crystal, case, functional, remark, Mo 3d5/2 CLS after adding the surface's pre-adsorption work function (ref. Mo bonded to O and 4 Cl in MoOCl4 gas) [eV]
clean (100)-oriented TiN surface, "Mo atom (bonded to O and 4 Cl, and to N of the surface) of intact adsorbed MoOCl4, adsorbed at a surface density of 0.86 × 10¹⁴ per cm²", PBEsol ΔSCF on r²SCAN+rVV10 geometries, "not checked against measurements; partly dissociated, with a bond stretched by over 18%; may be in another magnetic state; less sure for a transition metal in a compound", -8.01